{"compound": "β-gallium sesquioxide", "space_group": "C2/m, no. 12", "system": "(Hf_Ga + Zn_Ga) complex, charge +1, spin 1/2, on the Ga site with 4 O at a mean 1.84 Å and the Ga site with 6 O at a mean 2.00 Å, about C1 symmetry, nucleus: Ga with 4 O at 1.82 to 1.87 Å, 3.19 Å from the atom with the most spin", "method": "DD-PBE0 on HSE06 geometries", "remark": "the isotropic part lacks core polarization", "isotropic hf interaction constant a of ⁶⁹Ga [MHz]": -28.0, "⁶⁹Ga anisotropic hyperfine parameter b (A∥ = a + 2b) [MHz]": 0.60}
{"compound": "TS of the ligand exchange AlH(CH3)2(g) + SiH4(g) → AlH2(CH3)(g) + SiH3CH3(g)", "system": "singlet path", "method": "ωB97X-D3(BJ)", "incipient Si–C bond distance [Å]": 2.24, "forming-bond Si-C Mayer BO": 0.55}
{"compound": "α-aluminum(III) oxide", "space_group": "R-3c, no. 167", "system": "(Ca_Al + Ca_Al) complex, in its lowest form at each charge", "method": "r²SCAN", "remark": "not checked against measurements", "acceptor ionization energy (0/-) [eV]": 0.37, "dε(0/-1)/dP, referenced to the VBM [meV/GPa]": -8, "pressure coefficient of EC − ε(0/-1) [meV/GPa]": 58}
{"compound": "amorphous gallium zinc oxide with an atomic Ga:Zn ratio of 1:2", "system": "O atom (neighbours Ga at 1.92 Å (which has 4 O), Ga at 1.93 Å (4 O), Zn at 1.94 Å (3 O); 2.93 Å from the defect) at an O vacancy holding one H (charge +1; as H on metal; the missing O was bonded to 1 Ga and 3 Zn; nearest metals Ga at 1.9 Å, Zn at 2.0 Å, Zn at 2.5 Å, Zn at 2.6 Å and Zn at 3.5 Å)", "method": "r²SCAN", "remark": "not checked against measurements; a learned potential made the glass; without the cell's charged background, about 0.2 eV higher per unit of positive charge; with the core hole its sign may differ", "initial-state O 1s core-level binding energy shift relative to the O average in the defect-free film [eV]": 0.42, "O 1s binding energy shift without final-state effects, relative to the same atom in the absence of the defect [eV]": 0.24}
{"compound": "(0001)-oriented β-Si3N4 with 6.0 NH2 and 6.0 NH surface species per nm²", "system": "loss peak (mostly the N-H stretch of hydrogen-bonded NH2 bonded to Si) in the infrared difference spectrum (after less before, reacting groups only, field normal to the surface, 20 cm-1 line width) of the step N-Hf(NH2)(NMe2)2* + NH3 → N-Hf(NH2)2(NMe2)* + HNMe2 (earlier: Hf(NMe2)4 binds at N-H and loses NMe2 as HNMe2, then NH3 replaces the grafted group's NMe2 with NH2, releasing HNMe2), 1.5 nm² cell", "method": "r2SCAN+rVV10", "remark": "such values missed their lab check in r2SCAN+rVV10; the product may have lower forms", "ω_harm [cm-1]": 3293}
{"compound": "amorphous In-Zn oxide (In:Zn = 1:2)", "system": "Zn atom (bonded to 4 O at 1.96 to 2.01 Å) (the lower in coupling of 2 such), defect-free, quenched sample 6", "method": "r²SCAN", "remark": "such values missed their lab check; a learned potential made the glass", "zinc-67 quadrupolar coupling C_Q [MHz]": -10.4, "EFG asymmetry parameter η": 0.49}
{"compound": "CH3CH(CH3)OH(ad) on a Mo(110) slab preloaded with 2.3 C5H4Et groups per nm²", "system": "1.75 nm² cell", "method": "RPBE//rev-vdW-DF2", "remark": "the same calculation in rev-vdW-DF2 missed its lab check on clean surfaces", "adsorption energy ΔE_ads (exothermic negative) [eV]": 0.45}
{"compound": "4H-carborundum", "space_group": "P6_3mc, no. 186", "system": "(Ti_Si + N_i) complex, 4H polytype, charge -1, on the Si site with 4 C at 1.88 to 1.89 Å and the C site with 4 Si at 1.88 to 1.90 Å, atom: C with 1 N at 1.38 Å, 2 Si at 1.79 Å and 1 Ti at 2.06 Å, 1.4 Å from the defect", "method": "PBEsol ΔSCF on r2SCAN geometries", "remark": "such values missed their lab check", "C 1s BE shift referenced to the same crystallographic site in the pristine host [eV]": -0.86, "C 1s core-level binding energy shift relative to the average over C sites in the perfect crystal [eV]": -0.89}
{"compound": "hydroxylated (101) face of α-cristobalite SiO2 with 4.9 OH nm⁻² present as single silanols", "system": "band of the Si-O stretch of OH bonded to Si (mixed with the motion of the slab's own bonds; 2 modes per cell) at the reacting site before the step O-HfI3* + NH3 → O-HfI2(NH2)* + HI (earlier: HfI4 binds at O-H and loses I as HI), 1.6 nm² cell", "method": "GGA-PBEsol", "remark": "not checked against measurements; rough, from few k-points", "integrated IR absorption intensity per cell, summed over both in-plane polarisations [km/mol]": 210}
{"compound": "zinc monoxide", "system": "(Ga_Zn + V_O) complex, net spin 0 μB at charge +3 and 1 μB at charge +2, in a metastable form at charge +3", "method": "HISS", "remark": "one charge is never the lowest (negative U); the pair isn't bound at some charges; such barriers missed their lab check, and real ones can be far lower", "classical hole capture barrier at charge +2 from the configuration coordinate diagram [eV]": 0.02}
{"compound": "an O vacancy in amorphous In-W oxide (In:W = 5:1)", "system": "mean over sites", "method": "DD-PBE0", "remark": "a learned potential made the glass; not checked against measurements; single trapped electrons weren't searched, and may be lower in hybrids; leaves out sites that trap nothing; at some sites another trap is over 1 eV lower", "charge-state transition level (2+/0) under the CBM [eV]": 0.31, "energy of the conduction band minimum relative to the (+2/0) transition level, after any downhill hop at each charge [eV]": 0.14, "E_CBM − E(+2/0) with both charge states at the same site [eV]": 0.61}
{"compound": "polar orthorhombic (Pca21) Hf0.5Zr0.5O2 with Eu on 12.5% of the cation sites and compensating vacancies on 3.12% of the O sites", "system": "stress-free, one quasi-random Hf14Zr14Eu4O62 cell, single domain, axis 1 the long one and 3 along the polarization as counted from fluorite", "method": "GGA-PBEsol", "remark": "not checked against measurements", "stiffness coefficient C44 [GPa]": 69, "stiffness coefficient C55 [GPa]": 56, "stiffness coefficient C66 [GPa]": 93}